DFT results

Compound; Space group; Functional; Result
NiRh5S8; F-43m, cubic; r²SCAN; volume per atom 16.5 A^3/atom
Ca3Ag2; P4/mbm, tetragonal; r²SCAN; ΔEf -0.27 eV per atom
Na2CuMnCl6; P1; HSE06; computed direct gap Eg^dir 2.31 eV
full-Heusler Fe2CrSi; -; r²SCAN; "energy above the ground-state hull 123 meV atom⁻¹; crystal binding energy relative to isolated atoms 4.45 eV per atom; volumetric mass density 7.42 g/cm³"